DFT results

rev-vdW-DF2 gives the reaction HI* → H* + I* on Ru(0001) precovered with 1.3 dmpd per nm² (1.59 nm² cell, dmpd: 2,4-dimethylpentadienyl) (remark: the saddle is mainly another motion than the bond's breaking) an I-H bond length in the transition state (breaking bond) of 1.77 Å, a magnitude of the imaginary frequency at the transition state in the rigid-slab approximation of 514 cm^-1, a net Bader charge of the adsorbate at the transition state of 0.03 e and a zero-point energy correction to the forward activation energy of -0.03 eV. rev-vdW-DF2 predicts that the band of the Si-H stretch of SiH bonded to four Mo (one mode per cell) at the reacting site after the step SiH2Cl* → SiH2* + Cl* (earlier: SiH2Cl2 dissociates at its bond to Cl) on bare Mo(110) (1.1 nm² cell) (remark: not checked against measurements; the product may have lower forms) has an I_IR per cell (E ⊥ surface) of 31 km/mol. r2SCAN with a full core hole predicts that an O atom (neighbours Ga at 1.84 Å (which has 4 O), Ga at 1.92 Å (5 O), Ga at 1.97 Å (5 O)) in Ga-Zn-O in the amorphous phase (Ga:Zn at. ratio 5:1) (defect-free, quenched sample 3, rearranged to a lower-energy structure, broadened by 1 eV, energy axis aligned to the experimental ZnO peak) (remark: such values missed their lab check; a learned potential made the glass) has an onset energy of the oxygen K-edge NEXAFS spectrum at the 0.25 Mb level of 532.79 eV, a normalized first moment of the O K-edge XAS spectrum over 528–548 eV of 538.80 eV and an energy of the sole O K-edge XANES peak of 535.0 eV. DD-r2SCAN gives Ag at the Zn position (AgZn) in zinc(II) oxide (ZnO) (most favourable atomic arrangement for each defect charge) (remark: not checked against measurements) a lowest principal elastic dipole moment at charge -1 and E_F = E_v (positive sign: defect expands the lattice) of 6.8 eV, a middle eigenvalue of the elastic dipole tensor, charge state -1, E_F at the valence band maximum (positive for lattice expansion) of 6.8 eV and a maximum principal elastic dipole, charge -1, E_F − E_VBM = 0 (positive for expansion) of 7.5 eV. HSE06 on r2SCAN geometries gives an O atom (bonded to 2 In and 2 Zn at 1.99 to 2.17 Å) in amorphous In-Zn oxide (In:Zn = 1:5) (defect-free, quenched sample 4) (remark: such values missed their lab check; a learned potential made the glass) a C_Q (e²qQ/h) of ¹⁷O of 2.99 MHz. HSE06 on r2SCAN geometries predicts that an O atom (bonded to 1 Ga and 3 Zn; 3.22 Å from the defect) at an O vacancy with one H 2.1 Å away (charge +1; as H on metal; the missing O was bonded to 3 Ga; the metals nearest to the vacant site are Ga at 1.9 Å, Ga at 2.2 Å, Ga at 2.4 Å, Zn at 2.6 Å and Zn at 2.7 Å) in amorphous Ga-Zn oxide (Ga:Zn = 1:2) (remark: such values missed their lab check; a learned potential made the glass) has a C_Q (e²qQ/h) of ¹⁷O of 3.65 MHz. r2SCAN+rVV10//rev-vdW-DF2 gives the reaction Al(acac)(CH3)2* → Al(CH3)2* + acac* on Ni(111) (acac: acetylacetonate) (remark: the same calculation in rev-vdW-DF2 missed its lab check; DFT didn't follow the whole path; the top lies below the separated reactants or products) an energy of the activated complex relative to the reactant in the gas phase of -1.13 eV. ωB97M-V//ωB97X-D3(BJ) predicts that the product complex of the gas-phase protolysis Hf(N(CH3)2)4 + CH3CH(CH3)OH → Hf(CH3CH(CH3)O)(N(CH3)2)3 + HN(CH3)2 (spin multiplicity 1) (remark: not checked against measurements) has a ΔH_298 with respect to the isolated reactants of -147.7 kJ mol⁻¹. PBEsol on HSE06 geometries predicts that a defect pair of a vanadium interstitial defect and substitutional Au in elemental silicon (Si) (charge 0, spin 1, about C3v symmetry, nucleus: Si with 3 Si at 2.32 to 2.33 Å and 1 Au at 2.34 Å, 4.92 Å from the atom with the most spin) (remark: the isotropic part lacks core polarization) has a ²⁹Si isotropic hyperfine coupling constant of 5.21 MHz and a ²⁹Si dipolar hyperfine coupling T (A∥ = a_iso + 2T) of 2.49 MHz. rev-vdW-DF2 predicts that an ordered monolayer of the thiol C6H6S (R-SH → RS* + H*, R = phenyl, H* on a surface anion) on bare GaN(10-10) (2.43 molecules per nm², 2 per cell) has an avg. no. of bonds to substrate of 1.5 per molecule, a mean d(S_mol–Ga_surf) of 2.32 Å and a C(molecule)–Ga(surface) bond length of 2.33 Å. HSE06 (partly with r2SCAN force constants) + T-matrix and Boltzmann transport gives Ir on In's site in ZnInGaO4 (R3m) (ordered model, neutral, averaged over directions) (remark: the same calculation in r2SCAN missed its lab check; the real, disordered material conducts heat much less well) a threshold defect concentration (10% decrease in lattice thermal conductivity κ_lat, 300 K) of 2.3e+20 per cm³. RPBE gives an adatom of tungsten on the C11b WSi2(101) surface with silicon as the topmost layer (most stable bulk-truncated termination) (remark: the same calculation in r2SCAN missed its lab check on pure metals' adatoms; uses lower magnetic states in which it wasn't relaxed; this ideal face wouldn't be stable in equilibrium) a migration barrier parallel to [010] of 0.87 eV. r²SCAN gives Zn at an W site in a-Ni55W45 (average over sites) (remark: not checked against measurements; a learned potential made the glass; only 1 site gave a value; sites were chosen for an easy hop of the host's atom) a defect-pair binding energy with a neighbouring V_W (positive: attractive, negative: repulsive) of 0.03 eV and a jump barrier into an adjacent tungsten vacancy of 0.12 eV. r²SCAN predicts that an O atom (bonded to 3 Ga; 2.89 Å from the defect) at an O vacancy (charge 0; the missing O was bonded to 1 In and 2 Ga; nearest metals Ga at 1.3 Å, Ga at 1.8 Å, In at 2.4 Å, Ga at 3.3 Å and Ga at 3.6 Å) in amorphous In-Ga oxide (In:Ga = 1:5) (remark: not checked against measurements; a learned potential made the glass; with the core hole its sign may differ) has an initial-state ΔBE(O 1s) vs. the O mean in the defect-free film of -0.52 eV and an initial-state O 1s core-level binding energy shift relative to the same atom in the defect-free structure of 0.15 eV. r²SCAN gives the 13 non-hydroxyl O atoms (those within 4 Å of the defect) at interstitial H (charge -1; as a hydroxyl; nearest metals Zn at 2.4 Å, Ga at 2.4 Å, Zn at 2.5 Å, Zn at 2.7 Å and Zn at 2.7 Å) in Ga-Zn-O in the amorphous phase (Ga:Zn at. ratio 1:5) (remark: not checked against measurements; a learned potential made the glass; metals trap two of the electrons, and in HSE06 such forms are almost never as stable as charge +1; includes a lasting rearrangement of the glass; without the cell's charged background, about 0.2 eV higher per unit of positive charge) an initial-state contribution to the mean oxygen 1s binding-energy shift from the same atoms in the absence of the defect of -0.04 eV. r²SCAN gives the Co-C pair (Co on Cu's site and interstitial C) in Cu (Fm-3m) (108-site supercell, 3.11 Å apart, sharing 3 host neighbours, C beside 6 Cu) a minimum C-Cu distance of 1.91 Å. rev-vdW-DF2//r2SCAN+rVV10 predicts that HBr adsorbed on fluorinated bixbyite In2O3(111), with 10.1 F per nm² (coverage 0.56 per nm², reacted: split into Br (on In) and H (on F), 1 Br-H bond opened) (remark: not checked against measurements; one of several forms of this termination; other products may be lower) has an energy change on reactive adsorption of the gas-phase molecule (negative if exothermic) of -1.50 eV. LDA on PBEsol geometries gives vanadium atoms randomly occupying titanium lattice sites in orthorhombic titanium disilicide (TiSi2) (No. 70) (concentration 36% on the titanium sublattice, 11.9 per 100 sites overall) a density of states at the Fermi level of 0.24 states/(eV atom). r2SCAN+rVV10 gives a shorted FeCAP made of (001)-oriented Pca21 Hf0.5Zr0.5O2 and (100)-oriented, oxygen-terminated IrO2 electrodes (8 cation planes thick, ordered alloy, rutile IrO2 strained to fit the film, abrupt single-domain model, polarization counted from cubic fluorite, with 1/2 O removed for each outermost cation at its top interface, polarized toward the top interface) (remark: not checked against measurements; an electrode reconstructed; the film became distorted at an interface; the reference film became distorted at an interface) a top-contact Schottky barrier for electrons minus that of the stoichiometric contact of -0.02 eV. r²SCAN gives SnO2:I (P42/mnm, 1.04% of O sites, [I] = 5.7×10²⁰ cm⁻³) (periodic array of neutral dopants, undoped r2SCAN lattice, site symmetry m, no SOC) (remark: not checked against measurements; another form is close in energy, and other methods may prefer it) a doping-induced valence band edge shift (aligned at the host cores) of -0.045 eV, a retained spectral weight at the valence band maximum (VBM) of 56 %, an iodine character of the valence band edge of 8.4 %, an E_C(doped) − E_C(undoped) with the host cores aligned of 0.008 eV, a Bloch character retained by the conduction band edge of 98 % and an I character of the CBM of 1.1 %. r2SCAN+rVV10 gives the reaction ScBr* + F* + HBr(g) → ScBr2* + HF(g) at a top Sc atom (originally bonded to 6 F) on hexacoordinate site on the (100) face of ScF3 (surface unit cell of 1.62 nm²) (remark: not checked against measurements) a reaction energy of ligand uptake of -0.02 eV. r²SCAN gives an O atom (bonded to 3 In; to 4 In without the defect; 2.93 Å from the defect) at an O vacancy with one H 3.2 Å away (charge -1; as H on metal; the missing O was bonded to 2 In, 1 Ga and 1 Zn; the metals nearest to the vacant site are Ga at 1.5 Å, In at 1.9 Å, In at 2.1 Å, Ga at 3.7 Å and In at 3.8 Å) in amorphous multicomponent oxide with In, Ga and Zn cations in a mole ratio of 4:1:1 (remark: such values missed their lab check; a learned potential made the glass; it may ionize in a larger cell; metals trap two of the electrons, and in HSE06 such forms are almost never as stable as charge +1; includes a lasting rearrangement of the glass) a C_Q (e²qQ/h) of ¹⁷O of 2.74 MHz and a quadrupolar asymmetry of 0.67. RPBE//r2SCAN+rVV10 gives the reaction N-Zr(NH2)2(NMe2)* + NH3 → N-Zr(NH2)3* + HNMe2 (co-reactant's ligand exchange; following N-H* + Zr(NMe2)4 → N-Zr(NMe2)3* + HNMe2 and then N-Zr(NMe2)3* + NH3 → N-Zr(NH2)(NMe2)2* + HNMe2 and then N-Zr(NH2)(NMe2)2* + NH3 → N-Zr(NH2)2(NMe2)* + HNMe2; the grafted Zr is bonded to one N, one NH and one NH2 of the surface) on β-Si3N4(0001) functionalized with 6.0 NH2 and 6.0 NH per square nanometer (1.50 nm² surface cell) (remark: not checked against measurements; includes a rearrangement of the surface) a binding energy of the reactant to the surface (negative if bound) of -0.41 eV. r²SCAN predicts that wurtzite CdSe (P63mc) with Ga on 6.25% of the Cd sites (1.1×10²¹ cm⁻³) (periodic array of neutral dopants, at the undoped r2SCAN+rVV10 lattice, no spin-orbit coupling) (remark: not checked against measurements) has a rigid-band E_F − E_CBM of the pure host at equal electron concentration of 1.498 eV and a Fermi-level density of states N(E_F) for the same number of electrons in rigid host bands of 2.2e+21 per eV per cm³.